Simulation summary

rhombohedral AgPt4 [R-3m, rhombohedral] | GGA-PBEsol | volume: 15.3 Å3/atom
orthorhombic ordered BaS0.25Se0.75 [Cmmm, orthorhombic], under biaxial strain of -2.4% in the (100) plane | GGA-PBEsol | volume: 33.2 Å3/atom
Pd3Zn [Pm-3m], -0.75% biaxial strain in the (001) plane | r²SCAN | volume: 14.5 Å3/atom
tetragonal SnCdS2 [P4/mmm, tetragonal] | r²SCAN+rVV10 | volume: 21.9 Å3/atom
cubic Cu4AuSb [F-43m, cubic] | HSE | volume: 14.7 Å3/atom
triclinic Al2Mg2CaSe6 [P1, triclinic] | PET-OMAD-S (machine-learned potential) | volume: 27.6 Å3/atom
monoclinic BiPS2I2 [Pm, monoclinic] | PBEsol+D3 | volume: 29.3 Å3/atom
orthorhombic Al3PAs2 [Imm2, orthorhombic] | PBEsol+D3(BJ) | volume: 21.8 Å3/atom
monoclinic Zn5CdS4Te2 [Cm, monoclinic] | GGA-PBEsol | volume: 22.8 Å3/atom
GdGaO3 [R3c] | MACE-MPA-0 (machine-learned potential) | volume: 11.7 Å3/atom
trigonal Pt2ZrS3Se3 [P3m1, trigonal] | rVV10 | volume: 22.0 Å3/atom
tetragonal Ga2RhRu [P4/mmm, tetragonal] | LDA | volume: 13.1 Å3/atom
tetragonal ordered BaS0.5Se0.5 [P4/mmm, tetragonal] | PET-OMat-S (machine-learned potential) | volume: 35.6 Å3/atom
tetragonal ordered Ba0.5Sr0.5Mg [P4/mmm, tetragonal] | MACE-MPA-0 (machine-learned potential) | volume: 38.7 Å3/atom
tetragonal Rh2LaSi2N [I4/mmm, tetragonal] | r²SCAN | volume: 15.9 Å3/atom
trigonal Al2SrC2 [P-3m1, trigonal] | LDA | volume: 13.6 Å3/atom
orthorhombic titanium monosilicide (TiSi) [Cmcm, orthorhombic] | LDA | volume: 14.2 Å3/atom
monoclinic potassium cyanamide (K2CN2) [C2/m, monoclinic] | MACE-MPA-0 (machine-learned potential) | volume: 18.1 Å3/atom
tetragonal SnSrK2Te4 [I-42m, tetragonal], +0.75% [100] uniaxial strain | r²SCAN | volume: 37.4 Å3/atom
CsRbMg3SiAs4 [P2] | r²SCAN | volume: 27.9 Å3/atom
monoclinic Al3BN2As2 [Cm, monoclinic] | r²SCAN | volume: 14.0 Å3/atom
trigonal SnCdSeO6 [P312, trigonal] | LDA+U | volume: 11.7 Å3/atom
SrPtTeO6 [P312], -1.5% biaxial strain in the (0001) plane | LDA | volume: 13.4 Å3/atom
monoclinic Mn5MgSSe5 [Cm, monoclinic] | HSE (remark: not the ground state) | volume: 20.2 Å3/atom